DFT results

Calculations on InMoF6 (indium molybdenum fluoride) [R-3] with HSE06 yield a volume of 15.7 Å³ per atom.
With r2SCAN, we obtain for ZnGa35N36 (zinc gallium nitride) [P3m1] a volume of 11.4 Å³ per atom.
With the study of a defect in HSE06 (with r2SCAN's lattice and size correction), we obtain for S vacancy in LiCuCdGeS4 [I-4] a defect's donor level by HSE06, below the conduction-band bottom of 2.17 eV, a defect's acceptor level by HSE06, above the valence-band top of 2.47 eV and a distance of the anion vacancy's deepest level from a band edge, by HSE06 of 0.40 eV.
With r2SCAN+rVV10, we obtain for W2SiS6 [P2] a net magnetic moment of 0.00 μB per atom.